Simulation summary

According to DFT (r2SCAN), Ta4BeGa intermetallic [P4/mcc] has a Ta d partial DOS at the Fermi level of 0.636 per eV per Ta atom. According to r2SCAN+U, Cs2KMnF6 [I4/mmm] (remark: the magnetic order is undecided) has a net magnetization of 0.40 μB per atom.